r2SCAN+D3(BJ) gives the (100) surface of Cs2MoOBr5 in I4mm (15.0 Å film) an E_vac − E_VBM of 5.9 eV.

mBEEF predicts that the (110) facet of ordered Cs₀.₂Rb₀.₈Br in I4/mmm (10.4 Å thick) has an electron affinity of 1.3 eV.

PBEsol gives the (001) facet of Al1 F5 V1 in Immm (7.6 Å thick) an electron affinity of 5.0 eV.

HSE06 predicts that the (010) facet of Ag1 Ga1 O2 in Pna2₁ (3.5 Å thick) has a mean nearest-neighbour distance of 1.862 Å, a film thickness (nucleus to nucleus) of 2.728 Å and a minimum distance between any two atoms of 1.760 Å.

r²SCAN gives the (010) facet of ordered Hf₀.₅Ti₀.₅Ni in P2₁/m (4.0 Å thick) a surface energy per unit area of 2.2 J/m^2.

HSE06 predicts that a neutral Hf vacancy defect (v_Hf) (site 2 of 2) in Ca1 Hf4 S8 in R3̄m (26-atom supercell, referenced to the pure elements) (remark: doubtful: it includes the strain energy of another functional's geometry) has an E_form of 5.9 eV.

r²SCAN predicts that the (112̄0) facet of Ag2 Ba1 Ga2 Mg2 in R3̄m (11.3 Å thick) has a surface energy per unit area of 0.8 J/m^2.

PBEsol gives the (112̄0) facet of B4 Ru1 W1 in P6̄m2 (8.7 Å thick) a surface energy per unit area of 3.4 J/m^2.

HSE06 gives a neutral N interstitial in Ga6AlN7 in Cm (28-atom cell, from the pure elements) (remark: doubtful: it includes the strain energy of another functional's geometry) an E_form of 4.7 eV.

r²SCAN predicts that V substituting for Ta in TaO2 in I41/a (1 in 8) has an energy of substitution of -0.5 eV.

BEEF-vdW gives the (11-20) surface of LiTiTe2 in P-3m1 (9.7 Å film) a theoretical E_g of 0.0 eV.

r²SCAN gives a neutral Pd vacancy defect (v_Pd) in Pd1 S8 Ti4 in F4̄3m (52-atom supercell) an average nearest-neighbor outward relaxation at the defect site of -0.090 Å and a displacement d_max of the most displaced host atom of 0.090 Å.